SiPb [No. 186] by LDA (remark: doubtful) -> density of states within about 0.2 eV of the Fermi level 0.097 states/eV per atom
CuAl, (100)-oriented slab, about 11 Å thick, with Ti for the outermost Al by LDA -> density of states within about 0.2 eV of the Fermi level 0.956 states/eV per atom, largest spin moment on one atom 0.000 μB
CaZrCo4Si4 [C2/m], (010) surface, 5.7 Å film by PW91 -> density of states within about 0.2 eV of the Fermi level 0.781 states/eV per atom
hcp Ag(0001) surface, 14.4 Å film by PW91 -> density of states within about 0.2 eV of the Fermi level 0.297 states/eV per atom
FeI2 [P-3m1], sheet, 1 layer by r2SCAN+rVV10 (remark: not the ground state) -> density of states within about 0.2 eV of the Fermi level 0.887 states/eV per atom, spin polarisation near the Fermi level -100 %, largest spin moment on one atom 3.505 μB
BaGe5(110) surface [No. 74], 8.4 Å film by PBEsol -> density of states within about 0.2 eV of the Fermi level 0.346 states/eV per atom
NbB2, (11-20)-oriented slab, about 9 Å thick, with W for the outermost Nb by LDA (VWN) -> density of states within about 0.2 eV of the Fermi level 0.404 states/eV per atom
PdPt3Mo2(110) surface [No. 25], 9.0 Å film by PBEsol -> density of states within about 0.2 eV of the Fermi level 0.696 states/eV per atom